DFT results

α-Si₃N₄ (space group #159), substitutional C on the Si site, Wyckoff position 6c, coordinated by 4 N at an average distance of 1.74 Å
functional: DD-RSH-CAM
PL band width W(300 K) for hole capture by the -1 state: 0.79 eV

anatase TiO₂, substitutional Y on the Ti site
functional: DD-RSH-CAM
remark: this method missed its lab check on levels
emission bandwidth at 300 K for electron capture by a center of charge 0: 0.81 eV

wurtzite AlN, substitutional Hf on the Al site
functional: HSE06
remark: a lower state may be missing; this method missed its lab check on levels
PL band width W(300 K) for hole capture by the 0 state: 0.67 eV

B-Ta₂O₅, B interstitial
functional: HSE06
remark: a lower state may be missing; this method missed its lab check on levels
PL band width W(300 K) for hole capture by the +2 state: 0.68 eV